Calculations on a-Al–La–Ba–O (34.3 at.% Al, 4 at.% La, 2 at.% Ba and 59.6 at.% O) with r2SCAN+U with HSE06's shift (remark: a learned potential made the glass) yield a calculated Tauc gap of 5.841 eV and a refractive index at 633 nm of 1.717. With r2SCAN with HSE06's shift, we obtain for a-GeSbTeSe (atomic ratio Ge:Sb:Te:Se = 44:25:18:13) (remark: a learned potential made the glass; this method failed a lab check: Tauc gap, between like materials) a calculated Tauc gap of 0.363 eV. Calculations on amorphous As13Se72Te15 with r2SCAN with HSE06's shift yield a calculated Tauc gap of 1.374 eV. Calculations on a-GeSbSe (atomic ratio Ge:Sb:Se = 39:28:33) with r2SCAN with HSE06's shift (remark: a learned potential made the glass; this method failed a lab check: Tauc gap, between like materials) yield a calculated Tauc gap of 0.575 eV. With r2SCAN with HSE06's shift, we obtain for a-GeSbSe (atomic ratio Ge:Sb:Se = 21:36:43) (remark: a learned potential made the glass; this method failed a lab check: Tauc gap, between like materials) a calculated Tauc gap of 0.693 eV. Calculations on a-Bi–La–Ti–O (27.1 at.% Bi, 8.6 at.% La, 3.5 at.% Ti and 60.7 at.% O) with r2SCAN+U with HSE06's shift (remark: a learned potential made the glass) yield a calculated Tauc gap of 3.267 eV and a refractive index at 633 nm of 2.291. With r2SCAN with HSE06's shift, we obtain for a-SbTeSe (atomic ratio Sb:Te:Se = 53:26:21) (remark: a learned potential made the glass; this method failed a lab check: Tauc gap, between like materials) a calculated Tauc gap of 0.629 eV.